Calculated properties

When As2BaO8Zn2 (#14) is calculated with r²SCAN, the occupation n_4p per As atom is 1.2, the band center ε_4p − E_VBM of occupied As states is -4.38 eV, the occupation n_2p per O atom is 5.1 and the band center ε_2p − E_VBM of occupied O states is -2.17 eV.
When Mg5In (Cmmm) is calculated with r²SCAN, the occupation n_5s per In atom is 1.7, the centroid of the occupied In 5s PDOS (EF = 0) is -5.64 eV, the occupation n_5p per In atom is 3.7 and the centroid of the occupied In 5p PDOS (EF = 0) is -2.53 eV.
When As5Ca4Cu3Zn2 (#194) is calculated with r²SCAN, the occupation n_4p per As atom is 4.8 and the band center ε_4p − E_VBM of occupied As states is -3.57 eV.
We ran r²SCAN+rVV10 on Cs2CeAcS4 (P2/m) and found that its occupation n_5p per Cs atom is 6.0, its band center ε_5p − E_VBM of occupied Cs states is -9.47 eV, its occupation n_5d per Ce atom is 1.7, its occupation n_4f per Ce atom is 1.2, its band center ε_4f − E_VBM of occupied Ce states is -0.28 eV and its occupation n_6d per Ac atom is 1.7.
When B2K3O12Ta3 (#189) is calculated with r²SCAN, the occupation n_2p per O atom is 5.0 and the band center ε_2p − E_VBM of occupied O states is -2.45 eV.
We ran r²SCAN on SrZn2Ga2 (I4/mmm) and found that its occupation n_3d per Zn atom is 10, its centroid of the occupied Zn 3d PDOS (EF = 0) is -7.40 eV, its occupation n_4s per Ga atom is 1.5, its centroid of the occupied Ga 4s PDOS (EF = 0) is -6.38 eV, its occupation n_4p per Ga atom is 3.1 and its centroid of the occupied Ga 4p PDOS (EF = 0) is -2.38 eV.
When Al3Ga2Zr (#15) is calculated with r²SCAN, the occupation n_3p per Al atom is 2.0 and the centroid of the occupied Al 3p PDOS (EF = 0) is -4.20 eV.
We ran r²SCAN on GeRhTa (#216) and found that its occupation n_4p per Ge atom is 3.1 and its band center ε_4p − E_VBM of occupied Ge states is -2.74 eV.
When Al5Ge5Ta2 (#63) is calculated with r²SCAN, the occupation n_4p per Ge atom is 2.9 and the centroid of the occupied Ge 4p PDOS (EF = 0) is -3.56 eV.
We ran r²SCAN on O8RbSe2Y (#164) and found that its occupation n_4p per Rb atom is 6.0, its band center ε_4p − E_VBM of occupied Rb states is -7.75 eV, its occupation n_4d per Y atom is 1.2, its band center ε_4d − E_VBM of occupied Y states is -3.25 eV, its occupation n_4p per Se atom is 1.4 and its band center ε_4p − E_VBM of occupied Se states is -5.13 eV.
We ran r²SCAN on Ba2Ga2Ge (C2/m) and found that its occupation n_4s per Ge atom is 1.4, its centroid of the occupied Ge 4s PDOS (EF = 0) is -8.61 eV, its occupation n_4p per Ge atom is 3.4 and its centroid of the occupied Ge 4p PDOS (EF = 0) is -2.54 eV.
We ran r²SCAN on UFe2Al10 (Cmcm) and found that its occupation n_3p per Al atom is 2.1 and its centroid of the occupied Al 3p PDOS (EF = 0) is -4.01 eV.
When B5Gd2 (#14) is calculated with r²SCAN, the occupation n_5d per Gd atom is 2.0, the centroid of the occupied Gd 5d PDOS (EF = 0) is -3.00 eV, the occupation n_4f per Gd atom is 7.0, the centroid of the occupied Gd 4f PDOS (EF = 0) is -4.91 eV, the occupation n_2p per B atom is 2.4 and the centroid of the occupied B 2p PDOS (EF = 0) is -4.61 eV.
We ran r²SCAN on Ga7AlO12 (P-1) and found that its occupation n_2p per O atom is 5.0 and its band center ε_2p − E_VBM of occupied O states is -2.50 eV.
We ran r²SCAN+rVV10 on C35H27N3O2 (#5) and found that its occupation n_2p per N atom is 3.6 and its band center ε_2p − E_VBM of occupied N states is -2.88 eV.
When Au2Mn2Pd2Pt (#12) is calculated with r²SCAN, the occupation n_5d per Au atom is 9.7 and the centroid of the occupied Au 5d PDOS (EF = 0) is -4.67 eV.